DFT results

We ran r2SCAN on monoclinic Ti5O in C2/c, monoclinic and found that its volume is 14.9 Å³ per atom.